compound; case; functional; remark; computed bandgap (counting any defect levels) [eV]
layered hexagonal (held flat) AlN with P on 4.17% of the anion sites; relaxed lattice, Al48P2N46 simulation cell; r²SCAN; the same calculation in HSE06 missed its lab check; 3.45
non-polar Pbcn phase of Hf0.5Zr0.5O2 with 6.25% of the cations replaced by Zn and 6.25% by W; zero external stress, random alloy modelled by one Hf14Zr14Zn2W2O64 SQS; GGA-PBEsol; not checked against measurements; 2.63